When NdAu2Al2 (space group P4/nmm) is calculated with r²SCAN (remark: 4f moments left out), the magnetic moment is 0.00 μB/atom.
We ran HSEsol on CsHgScSeS2 (space group Cmcm) and found that its computed smallest valence-to-conduction band separation at the same k-point is 2.53 eV, its computed band gap with SOC is 2.50 eV, its theoretical density is 5.31 g/cm³ and its energy relative to competing phases is 94 meV atom⁻¹.
We ran r2SCAN, from the optical spectrum on WTaSe (space group P4/nmm) and found that its Drude plasma frequency is 4.12 eV.
When NbZr₂GaO₈ (space group I4̄2m) is calculated with r²SCAN, the εs is 33.0.
We ran G0W0 from r2SCAN, before the exciton on WTa₂ZrTl₂O₁₁ (space group P1̄) and found that its computed G₀W₀ quasiparticle gap (excitonic effects neglected) is 3.15 eV.
We ran r2SCAN+rVV10 on an ordered Ge₀.₅Si₀.₅Se₂(001) slab (space group I4̄) and found that its E_surf is 0.59 J m⁻².
When GaBiTe₂ (space group R3̄m) is calculated with HSE06+D3, the computed smallest valence-to-conduction band separation at the same k-point is 0.21 eV, the theoretical density is 7.66 g/cm³ and the energy relative to competing phases is 81 meV atom⁻¹.
When TiPoTe (space group P3m1) is calculated with r2SCAN+rVV10, the bulk modulus B is 31 GPa.
When CuNa₂AsS₄ (space group Pc) is calculated with r2SCAN+rVV10, the magnetic moment is 0.00 μB/atom.
When Mo₂NbHg₂KTe₂Se₄ (space group Cm) is calculated with r2SCAN+rVV10, the E_form is -0.60 eV/atom.
When Ga₄Au₃NaS₈ (space group P2) is calculated with r2SCANh (remark: without LO-TO splitting), the highest optical phonon frequency at Γ is 395 cm⁻¹.
When WVTi₂C₄ (space group P2/m) is calculated with r²SCAN, the ω_log (r2SCAN) is 29.7 meV, the r2SCAN London penetration depth λL in the clean limit is 52 nm, the intrinsic coherence length ξ0 from r²SCAN is 52 nm, the spread of SC gap Δ(k) over the FS, r2SCAN is 56 %, the r2SCAN-calculated λ × mean-squared phonon energy is 1292 meV² and the pair-breaking current density in the absence of defects is 72 MA/cm².
We ran r2SCAN+rVV10 on a Bi₂Sr₃O(130) slab (space group Cmcm) and found that its E_surf is 0.60 J m⁻².
When an AlZnAsTe(112̄0) slab (space group R3m) is calculated with r2SCAN+rVV10, the E_surf is 0.64 J m⁻².
When CaGe₂B₂O₆ (space group R3̄) is calculated with HSE06, the atomic volume is 14.7 Å3/atom.
We ran DD-r2SCANH on Sc₂C₃N₆ (space group R3̄c) and found that its computed bandgap is 5.51 eV.
We ran HSE06 on ordered Mg₀.₇₅Hg₀.₂₅S (space group P4̄3m) and found that its computed bandgap is 2.99 eV.
When MoVNaO₆ (space group P1) is calculated with r2SCAN+rVV10, the atomic volume is 11.9 Å3/atom.
We ran DD-r2SCANH on Li2Mg12ScAlO16 (space group Pmmm) and found that its computed bandgap is 8.66 eV.
We ran PBEsol on a V₃TiO(101) slab (space group P4/mmm) and found that its E_surf is 3.12 J m⁻².
We ran r2SCAN+rVV10 on PbSbTe (space group P3m1) and found that its theoretical density is 7.58 g/cm³, its energy relative to competing phases is 63 meV atom⁻¹ and its cohesive energy per atom is 3.06 eV/atom.
We ran r2SCAN+rVV10 on zinc-blende CdSe (space group F4̄3m) (temperature: 300) and found that its lattice thermal conductivity along the most conductive direction at 300 K (BTE, r2SCAN) is 7.12 W m-1 K-1, its average lattice thermal conductivity κL at 300 K without isotope scattering (Boltzmann transport equation, r2SCAN) is 7.37 W m-1 K-1, its r2SCAN+rVV10 four-phonon scattering fraction for heat-carrying modes at 300 K is 41 %, its phonon mean free path at 50% cumulative lattice thermal conductivity at 300 K (BTE, r2SCAN) is 151.1 nm, its lattice thermal conductivity along the a axis at 300 K from the Boltzmann transport equation with r2SCAN is 7.12 W m-1 K-1 and its κph(300 K) parallel to b from the Peierls–Boltzmann equation at the r²SCAN level is 7.12 W m-1 K-1. Experiment gives CdSe (hexagonal, point group 6mm, P63mc) a thermal conductivity of 6.2 W/(m K) (single crystal, in the basal plane, 293 K).
When LiCuS (space group F-43m) (temperature: 300) is calculated with Boltzmann equation in r2SCAN+D4, the mean fractional phonon linewidth at T = 300 K from r²SCAN Boltzmann transport calculations is 10.38 %.
We ran r²SCAN on AlBe₂CuS₄ (space group I4̄) (temperature: 300) and found that its c-axis lattice thermal conductivity at 300 K from the Boltzmann transport equation with r2SCAN is 15.43 W m-1 K-1.
When ordered K₂MgZr₀.₅Ti₀.₅Si₂ (space group P4̄2m) is calculated with r²SCAN, the magnetic moment is 0.00 μB/atom.
When a wurtzite BeSe(101̄0) slab is calculated with r2SCAN+rVV10, the E_surf is 0.66 J m⁻².
When Hf2Ir4InSn (space group P4/mmm) is calculated with r2SCAN, with independent particles, the k (film, λ = 193 nm) is 2.43, the Re(ñ) of the film at 193 nm is 1.81 and the layer thickness d (OD = 3, λ = 193 nm) is 44 nm.
We ran r²SCAN on an AlInY(112̄1) slab (space group P6₃/mmc) and found that its E_surf is 1.08 J m⁻².
We ran r²SCAN on Ba2AgReN4 (space group P21/m) and found that its theoretical density is 7.11 g/cm³, its energy relative to competing phases is 12 meV atom⁻¹ and its cohesive energy per atom is 4.87 eV/atom.
When Fe3Sb (space group Pm-3n) is calculated with r²SCAN, the maximum magnetic moment on an individual atom is 2.74 μB, the saturation magnetization is 1.64 T, the abs((N_↑ − N_↓)/(N_↑ + N_↓)) at EF is 56 % and the energy by which FM order is favored over the best competing order is 100 meV per magnetic atom.
When La₂O₂Te (space group P3̄m1) is calculated with HSE06, the computed bandgap is 2.02 eV.
When Ga₂InP₃ (space group Imm2) is calculated with r²SCAN, the electronic dielectric permittivity εel (r2SCAN meta-GGA) is 9.48.